DFT results

| Formula | System | Method | Remark | Result |
|---|---|---|---|---|
| bare Ru(0001) | reaction Co(CO)3(NO) → Co(CO)3(NO)* (between the inhibitors) at a full inhibitor layer of (dimethylamino)trimethylsilane (bound by SiMe3(NMe2) → SiC5H14N* + ½ H2; 1.9 per nm²), 1.57 nm² cell | r2SCAN+rVV10 | not checked against measurements; the inhibitors move aside, over an unknown barrier; the top may be a constrained point on the way into the layer | transition-state energy (relative to the separated reactants) 0.25 eV; activation barrier (from the adsorbed state) 0.66 eV |
| (001)-oriented monoclinic HfO2 with an aminated surface of 3.8 NH2 bridges and 3.8 OH bridges per nm² | reaction N-H* + Ru(EtCp)2 → N-Ru(EtCp)* + EtCpH (Ru(EtCp)2 = bis(ethylcyclopentadienyl)ruthenium), 1.06 nm² supercell | rev-vdW-DF2//r2SCAN+rVV10 | r2SCAN+rVV10 missed its lab check on barriers; the slab has a lower form | transition-state energy (relative to the separated reactants) 1.74 eV |
| TiN(111), with a full layer of O in the places of the next N, and H on one O in three, carrying the product of O-H* + CoCp(CO)2 → O-Co(CO)2* + CpH | reaction Co(CO)2* + H2 → CoH(CO)2* + H* (with that H on an atom that held the fragment), 0.93 nm² supercell | rev-vdW-DF2//r2SCAN+rVV10 | not checked against measurements; the precursor's own reaction is doubtful | transition-state energy (relative to the separated reactants) 0.35 eV; reaction energy (from the separated reactants to the adsorbed products) 0.31 eV |
| clean Cu(111) | reaction Ru(chd)(CO)3 → Ru(chd)(CO)2* + CO* (Ru(chd)(CO)3 = tricarbonyl(1,3-cyclohexadiene)ruthenium) at a full inhibitor layer of acetic acid (bound by AcOH → C2H3O2* + ½ H2; 6.7 per nm²), less one molecule per cell,, 1.48 nm² supercell | optB88-vdW//r2SCAN+rVV10 | not checked against measurements; an unconfirmed saddle | transition-state energy (relative to the separated reactants) 0.89 eV; activation barrier (from the adsorbed state) 1.68 eV; shift of the transition-state energy by the inhibitor (inhibited less uninhibited surface, each at its best site) 1.38 eV |
| wurtzite CoO(0001) with 5.7 bridging OH per nm² (a model of cobalt's native oxide) | reaction O-H* + MoO2Cl2 → O-MoO2Cl* + HCl at a full inhibitor layer of butylphosphonic acid (bound by BuPO3H2 → PC4H10O3* + H*; 2.8 per nm²), less one molecule per cell,, 1.40 nm² cell | rev-vdW-DF2//r2SCAN+rVV10 | not checked against measurements; this method nearly closes the oxide's gap | transition-state energy (relative to the separated reactants) -1.16 eV; activation barrier (from the adsorbed state) 0.68 eV; shift of the transition-state energy by the inhibitor (inhibited less uninhibited surface, each at its best site) 0.11 eV; reaction energy (from the separated reactants to the adsorbed products) -1.29 eV; reaction energy (from the separated reactants to the separated products) -0.94 eV |
| a-Si3N4 with an areal density of 4.3 per nm² for NH2 and 4.3 per nm² for NH | reaction N-H* + Ru(EtCp)2 → N-Ru(EtCp)* + EtCpH (Ru(EtCp)2 = bis(ethylcyclopentadienyl)ruthenium) at a full inhibitor layer of (3-aminopropyl)triethoxysilane (bound by APTES → SiC9H22NO3* + H*; 1.7 per nm²), less one molecule per cell,, 1.16 nm² supercell | r2SCAN+rVV10 | not checked against measurements; an unconfirmed saddle; its edge-sharing tetrahedra may be unusually reactive; one patch of a glass that a learned potential made; the slab has a lower form | transition-state energy (relative to the separated reactants) 1.41 eV; activation barrier (from the adsorbed state) 2.61 eV; shift of the transition-state energy by the inhibitor (inhibited less uninhibited surface, each at its best site) -0.21 eV |
| bare W(110) | reaction HfCl4 → HfCl3* + Cl* at a full inhibitor layer of benzoic acid (bound by PhCOOH → C7H5O2* + ½ H2; 2.0 per nm²), less one molecule per cell,, 1.48 nm² cell | rev-vdW-DF2//r2SCAN+rVV10 | not checked against measurements | transition-state energy (relative to the separated reactants) -2.76 eV; activation barrier (from the adsorbed state) 0.38 eV; shift of the transition-state energy by the inhibitor (inhibited less uninhibited surface, each at its best site) -0.14 eV; reaction energy (from the separated reactants to the adsorbed products) -2.79 eV |
| distorted bare cubic TaN(100) surface | reaction Hf(NMe2)4 → Hf(NMe2)3* + NMe2* (Hf(NMe2)4 = tetrakis(dimethylamido)hafnium), 1.54 nm² supercell | r2SCAN+rVV10 | this method missed its lab check on barriers; a structure isn't fully relaxed; the ideal slab's distortion is peculiar to this cell | transition-state energy (relative to the separated reactants) -3.33 eV |
| clean Mo(110) | reaction InCp → C5H4In* + H* (by C-H scission; InCp = (cyclopentadienyl)indium) at a full inhibitor layer of (dimethylamino)trimethylsilane (bound by SiMe3(NMe2) → SiC5H14N* + ½ H2; 2.0 per nm²), 1.54 nm² supercell | rev-vdW-DF2//r2SCAN+rVV10 | not checked against measurements; a higher saddle may lie on the way; the inhibitors move aside, over an unknown barrier; the top may be a constrained point on the way into the layer | transition-state energy (relative to the separated reactants) 0.10 eV; shift of the transition-state energy by the inhibitor (inhibited less uninhibited surface, each at its best site) 2.10 eV |
| bare Co(0001) | reaction Ru(tmm)(CO)3 → C7H5O3Ru* + H* (by C-H scission; Ru(tmm)(CO)3 = tricarbonyl(trimethylenemethane)ruthenium) at a full inhibitor layer of butanal (bound by butanal → C4H7O* + ½ H2; 6.1 per nm²), 1.47 nm² cell | r2SCAN+rVV10 | not checked against measurements; a structure isn't fully relaxed; from a constrained structure, not a true saddle; the inhibitors move aside, over an unknown barrier | transition-state energy (relative to the separated reactants) 4.89 eV; activation barrier (from the adsorbed state) 5.25 eV; shift of the transition-state energy by the inhibitor (inhibited less uninhibited surface, each at its best site) 7.27 eV |
| amorphous Al2O3 with 7.2 OH/nm² | reaction O-H* + SiCl4 → O-SiCl3* + HCl, 1.11 nm² supercell | HSE06-D3(BJ)//r2SCAN+rVV10 | r2SCAN+rVV10 missed its lab check on barriers; a lower path may exist; an adduct forms first, over the path's highest saddle; one patch of a glass that a learned potential made; other bonds change too; the slab has a lower form | transition-state energy (relative to the separated reactants, after an earlier step) -0.85 eV |
| bare Rh(111) | reaction Ru(EtCp)2 → C14H17Ru* + H* (by C-H scission; Ru(EtCp)2 = bis(ethylcyclopentadienyl)ruthenium), 0.99 nm² cell | RPBE//r2SCAN+rVV10 | r2SCAN+rVV10 missed its lab check on barriers; a higher saddle may lie on the way; crowded by its periodic images; its electronic state is in doubt; r2SCAN+rVV10's magnetism here may be an artefact | transition-state energy (relative to the separated reactants) 1.77 eV |
| H/4H-SiC(0001) (one H on every first-layer Si) | reaction Si-H* + Ru(PhEt)(Et-chd) → Si-Ru(Et-chd)(PhEt·H)* (Ru(PhEt)(Et-chd) = (1-ethyl-1,4-cyclohexadiene)(ethylbenzene)ruthenium), 0.98 nm² supercell | r2SCAN+rVV10 | this method missed its lab check on barriers; a higher saddle may lie on the way; a lower path may exist; on the hexagonally stacked one of this polytype's two terraces | transition-state energy (relative to the separated reactants) 1.77 eV |
| amorphous WO3 with 4.1 OH per nm² (a model of tungsten's native oxide) | reaction Ru(tmm)(CO)3 → Ru(tmm)(CO)2* + CO (Ru(tmm)(CO)3 = tricarbonyl(trimethylenemethane)ruthenium) at a full inhibitor layer of 3-hexyne (bound by hexyne + H* → C6H11*; 2.7 per nm²), less one molecule per cell,, 1.46 nm² cell | optB88-vdW//r2SCAN+rVV10 | not checked against measurements; from a constrained structure, not a true saddle; one patch of a glass that a learned potential made | transition-state energy (relative to the separated reactants) 1.05 eV; activation barrier (from the adsorbed state) 1.95 eV; shift of the transition-state energy by the inhibitor (inhibited less uninhibited surface, each at its best site) 0.31 eV |
| Cu2O(100) with 5.6 bridging OH per nm² (a model of copper's native oxide) | reaction O-H* + MoO2(acac)2 → O-MoO(OH)(acac)2* (MoO2(acac)2 = bis(acetylacetonato)dioxomolybdenum), 1.43 nm² cell | rev-vdW-DF2//r2SCAN+rVV10 | r2SCAN+rVV10 missed its lab check on barriers; a higher saddle may lie on the way; an unconfirmed saddle | transition-state energy (relative to the separated reactants) 0.05 eV |
| methylated a-SiO2 (SiOCH model) with 2.8 Si-CH3 and 1.4 OH per nm² | reaction O-H* + SiH(NMe2)3 → O-SiH(NMe2)2* + HNMe2 (SiH(NMe2)3 = tris(dimethylamino)silane) at a full inhibitor layer of (dimethylamino)trimethylsilane (bound by SiMe3(NMe2) + H* → SiC3H9* + C2H7N; 0.7 per nm²), 1.45 nm² supercell | HSE06-D3(BJ)//r2SCAN+rVV10 | not checked against measurements; one patch of a glass that a learned potential made; the slab may have a lower form | transition-state energy (relative to the separated reactants) 1.33 eV; activation barrier (from the adsorbed state) 2.17 eV; shift of the transition-state energy by the inhibitor (inhibited less uninhibited surface, each at its best site) 1.72 eV; reaction energy (from the separated reactants to the adsorbed products) -0.67 eV; reaction energy (from the separated reactants to the separated products) -0.41 eV |